Calculated properties

formula  space group  method  remark  formation energy [eV per atom]
Au7Cu3  C2, no. 5  r²SCAN  doubtful: it includes the strain energy of another functional's geometry  0.03
NbVP2  Imm2  MACE-MPA-0 (machine-learned potential)  -  -0.88
NiPdPt2Si4  Pm, no. 6  MACE-MPA-0 (machine-learned potential)  -  -0.61
PdPtRu2Si4  Pm, no. 6  PBE  -  -0.64
ZrWSi4  F222  LDA  -  -0.47
Co3Si3VZr2  Amm2, no. 38  RPBE  doubtful: it includes the strain energy of another functional's geometry  -0.68
PbSrTi2O6  I-42m  PBE  -  -2.71
AlGa2N5Sc2  R3m, no. 160  MACE-MPA-0 (machine-learned potential)  -  -0.99
Fe2GdSb2  I4/mmm, no. 139  PBE  -  -0.24
H2NbS6Ta  R3, no. 146  PBE  doubtful: it includes the strain energy of another functional's geometry  -0.44
N4Si2Zr  P2_1/m, no. 11  LDA  doubtful: it includes the strain energy of another functional's geometry  -1.61
Ba2SrZr3O9  P-3m1  PBE  -  -3.29